First-principles data

| Compound | Space group | System | Method | Result | observed |
|---|---|---|---|---|---|
| Rb3BrF | P3m1 | - | rev-vdW-DF2 | V/N 39.5 A^3/atom | - |
| Sr4Bi2O | I4/mmm | - | r2SCAN+rVV10 | conduction-band density of states effective mass 0.30 m0; minimum directional electron effective mass 0.19 m0; electron effective mass in the heaviest direction 0.90 m0; splitting between the lowest and next conduction bands at the conduction band minimum 0.37 eV; hole density-of-states effective mass 0.82 m0; smallest principal effective mass of holes 0.30 m0 | - |
| KLaO2 | R-3m | - | HSE06 | calculated smallest direct gap 5.24 eV; crystallographic density Dx 4.69 g/cm^3; E_hull (compound itself excluded from the hull) -101 meV atom⁻¹ | density 4.68 g/cm³ (α-NaFeO2 type, powder, directly measured, not X-ray density) |
| CsBiF4 | P21 | - | HSE06+D3 | V/N 20.1 A^3/atom | - |
| LiZnVO4 | R3 | - | r2SCAN | crystallographic density Dx 3.43 g/cm^3; E_hull (compound itself excluded from the hull) -20 meV atom⁻¹; cohesive energy Ec 5.05 eV per atom | LiZnVO4 (spinel, Fd-3m): density 4.34 g/cm³ (high-pressure spinel form, X-ray density) |
| Sc2NiSb2 | P-4m2 | temperature: 300, grain: 50 | Boltzmann equation in PET-OMat, on a structure that the potential relaxed and DFT didn't | average κL at room temperature (MLIP, BTE) 7.37 W/mK; BTE-calculated κ_latt in the direction of easiest heat flow at room temperature (ML interatomic potential) 7.67 W/mK; phonon thermal conductivity κph in the direction where it is lowest, from the Boltzmann equation with an ML potential at room temperature 6.78 W/mK; lattice thermal conductivity anisotropy ratio κ_max/κ_min at room temperature (BTE, machine-learned potential) 1.13; average lattice thermal conductivity without isotope scattering at room temperature from the Boltzmann transport equation with a machine-learned interatomic potential 7.43 W/mK; MLIP-predicted mean relative line width of the phonon modes at room temperature from the Peierls-Boltzmann equation 1.0 % | - |
| PbZn11P4I12 | Pm | - | r2SCAN+rVV10 | ΔHf -0.50 eV per atom | - |
| K2BeCl4 | I-42m | - | HSE06 | calculated smallest direct gap 6.99 eV | - |
| PbFCl-type SrBrF | - | - | r2SCAN, quasi-harmonic to first order | r²SCAN orientation-averaged coefficient of linear thermal expansion at room temperature 23.7 ×10⁻⁶ K⁻¹; r2SCAN Grüneisen parameter γ at room temperature 1.50 | - |
| RbAuO2 | Cmcm | - | r2SCAN | ΔHf -0.89 eV per atom | - |
| AgScS2 | R3m | - | r2SCAN with spin-orbit coupling | r2SCAN spin splitting at the valence band maximum 2 meV; r2SCAN Rashba coefficient αR at the valence band maximum 0.10 eV Å; r²SCAN spin-splitting energy ΔE at the CBM 1 meV; Rashba parameter at the conduction band minimum (r2SCAN) 0.03 eV Å; ΔE_valley (VBM, r2SCAN) 0.000 meV | - |
| NbO2Cl | Ama2 | - | optB86b-vdW | crystallographic density Dx 4.13 g/cm^3; E_hull (compound itself excluded from the hull) 15 meV atom⁻¹ | - |
| KNaS | P4/nmm | temperature: 300 | Boltzmann equation in PET-MAD (on a structure that the potential relaxed and DFT didn't) | average κL at room temperature (MLIP, BTE) 2.50 W/mK; BTE-calculated κ_latt in the direction of easiest heat flow at room temperature (ML interatomic potential) 2.70 W/mK; phonon thermal conductivity κph in the direction where it is lowest, from the Boltzmann equation with an ML potential at room temperature 2.10 W/mK; lattice thermal conductivity anisotropy ratio κ_max/κ_min at room temperature (BTE, machine-learned potential) 1.30; average lattice thermal conductivity without isotope scattering at room temperature from the Boltzmann transport equation with a machine-learned interatomic potential 2.50 W/mK; MLIP-predicted mean relative line width of the phonon modes at room temperature from the Peierls-Boltzmann equation 3.0 % | - |
| CdC2O4 | P21/c | - | r2SCAN | static k value 6.8 | - |
| Mg2Pd | I4/mmm | - | r2SCAN | crystallographic density Dx 4.83 g/cm^3; E_hull (compound itself excluded from the hull) 14 meV atom⁻¹; cohesive energy Ec 3.02 eV per atom; density of states at the Fermi level 0.33 per eV per atom | - |
| InGaSe3 | Cc | - | r2SCAN | ΔHf -0.69 eV per atom | - |
| BaAg2As2 | I4/mmm | - | r2SCAN+rVV10 | ΔHf -0.59 eV per atom | - |
| Hf2O2(CO3)F2 | Amm2 | - | HSE06 | calculated smallest direct gap 6.32 eV; crystallographic density Dx 4.75 g/cm^3; E_hull (compound itself excluded from the hull) 98 meV atom⁻¹ | - |
| InSeCl | P3m1 | - | r2SCAN+rVV10, averaged at 300 K | direction-averaged hole mass 1.70 m0 | - |
| LiCdAs | P4/nmm | - | HSE06 | calculated band gap 0.63 eV | - |
| ScAuGe | P63mc | - | r2SCAN | ΔHf -0.79 eV per atom | - |
| LaReSi2 | Cmcm | - | PBEsol | electron-phonon-coupling-weighted log-average phonon energy 13.0 meV; London penetration depth λL in the clean limit 62 nm; ξ0 (clean limit) 812 nm; λep⟨(ħω)²⟩ 179 meV² | - |
| Li3NdSb2 | P-3m1 | - | r2SCAN | V/N 22.4 A^3/atom | - |
| Mg5Pd8Pt11 | P4/mmm | - | r2SCAN | V/N 15.2 A^3/atom | - |